According to r2SCAN, the Zr-Mn-Fe compound Zr$_3$MnFe$_8$ (No. 160) has a density of 7.48 g/cm3, an energy above the convex hull of competing phases of -20 meV/atom, a crystal binding energy relative to isolated atoms of 4.98 eV per atom and a density of states at the Fermi level of 0.40 per eV per atom. At the r2SCAN level, the Ho-Ni-Ga compound Ho$_{14}$Ni$_3$Ga$_3$ (No. 137) shows a density of 9.04 g/cm3, an energy above the convex hull of competing phases of 5 meV/atom and a density of states at the Fermi level of 0.55 per eV per atom. According to r2SCAN, PtGe$_2$S (No. 14) has a density of 8.04 g/cm3, an energy above the convex hull of competing phases of 157 meV/atom, a crystal binding energy relative to isolated atoms of 4.45 eV per atom and a density of states at the Fermi level of 0.35 per eV per atom. At the r2SCAN level, the lead rhodium titanium oxide PbRh$_2$TiO$_6$ (No. 12) shows a density of 6.66 g/cm3, an energy above the convex hull of competing phases of 82 meV/atom and a crystal binding energy relative to isolated atoms of 5.18 eV per atom. According to r²SCAN+rVV10, (NO$_2$)B$_2$F$_7$ (No. 5) has a density of 2.35 g/cm3, an energy above the convex hull of competing phases of 6 meV/atom and a crystal binding energy relative to isolated atoms of 4.66 eV per atom. According to r2SCAN, the lithium copper telluride LiCuTe (No. 216) has a density of 5.82 g/cm3, an energy above the convex hull of competing phases of 16 meV/atom and a crystal binding energy relative to isolated atoms of 3.20 eV per atom. At the r2SCAN level, Lu2FeCo3 (P4332) shows a density of 10.77 g/cm3, an energy above the convex hull of competing phases of 16 meV/atom, a crystal binding energy relative to isolated atoms of 4.78 eV per atom and a density of states at the Fermi level of 0.95 per eV per atom. At the r2SCAN level, CuHfZr$_3$Ta$_3$O$_{16}$ (No. 1) shows a density of 8.41 g/cm3 and a crystal binding energy relative to isolated atoms of 7.21 eV per atom. At the r²SCAN+D4 level, the platinum aluminum iodide Pt$_5$AlI$_2$ (No. 139) shows a density of 12.91 g/cm3, an energy above the convex hull of competing phases of 142 meV/atom and a density of states at the Fermi level of 0.40 per eV per atom. According to r2SCAN, Hf$_2$BTe (No. 194) has a density of 11.00 g/cm3, an energy above the convex hull of competing phases of -27 meV/atom, a crystal binding energy relative to isolated atoms of 6.16 eV per atom and a density of states at the Fermi level of 0.47 per eV per atom. At the r²SCAN+U level, Er2Mo2O7 (I41/a) shows a density of 7.93 g/cm3 and an energy above the convex hull of competing phases of -17 meV/atom. According to r2SCAN, the scandium gallium oxide ScGaO$_3$ (No. 12) has a density of 4.59 g/cm3, an energy above the convex hull of competing phases of 0 meV/atom and a crystal binding energy relative to isolated atoms of 6.05 eV per atom.